| formula | space group | case | method | remark | conduction band minimum below the vacuum level [eV] |
|---|---|---|---|---|---|
| ordered Mg<sub>0.5</sub>Cd<sub>0.5</sub>S<sub>0.5</sub>Se<sub>0.5</sub> | No. 156 | (11-20)-oriented surface, 6.3 Å thick film | HSE06@PBE | - | 3.47 |
| Ga<sub>2</sub>AlAs<sub>3</sub> | No. 156 | (11-20)-oriented surface, 4.1 Å thick film | SCAN | - | 3.66 |
| ordered Sn<sub>0.25</sub>Si<sub>0.25</sub>Ge<sub>0.5</sub> | No. 156 | (11-20)-oriented surface, hydrogen-terminated film, 8.3 Å thick | rev-vdW-DF2 | - | 3.60 |
| zinc-blende CuCl | - | (110)-oriented surface, 13.1 Å thick film | PBEsol | - | 4.17 |
| ordered WS<sub>0.5</sub>SeTe<sub>0.5</sub> | No. 8 | sheet, 2L | r2SCAN+D3(BJ) | doubtful | 3.37 |
| GaAlO<sub>3</sub> | No. 148 | (11-20)-oriented surface, 4.9 Å thick film | PBEsol | - | 4.69 |
| ordered In<sub>0.5</sub>Ga<sub>0.5</sub>As | No. 156 | (11-20)-oriented surface, 4.1 Å thick film | LDA | - | 3.96 |
| SnSiO4 | P-421m | (100) surface, 6.8 Å film | HSE06@PBE | - | 5.35 |